Calculated properties

- Fe$_{2}$Pd$_{9}$Bi (No. 139), under 7.5 GPa pressure: PBEsol (remark: not the ground state) average DOS within approximately ±0.4 eV of the Fermi level 0.884 states/eV per atom, spin polarization near E$_{F}$ -46.03 %, max. atomic spin moment m$_{s}$ 3.343 Bohr magnetons
- NaCu$_{3}$S$_{2}$ (No. 166): optB88-vdW mean atomic volume 16.9 A^3/atom
- TiTa$_{3}$ (No. 225): r2SCAN calculated band gap 0.00 eV
- CdHg$_{4}$Te$_{5}$ (No. 82): Stillinger-Weber (force field) isotropic shear modulus μ (Hill approximation) 15.43 GPa, E$_{VRH}$ 41.28 GPa, C$_{11}$ 60.36 GPa, C$_{12}$ 32.11 GPa, C$_{13}$ 34.63 GPa, C$_{33}$ 57.82 GPa; vs experimental value: Hg0.8Cd0.2Te (alloy, F-43m): Young's modulus = 48.1 GPa (single crystal, (111) face, Bridgman-grown)